Calculated properties

Task: estimate the HISS result for La4Se3SAt4 in #8.
Answer: calculated E_gap 3.25 eV

Q: What does r2SCAN+rVV10 give for Ga3AuNi4 in #123?
A: The calculated E_gap is 0.00 eV.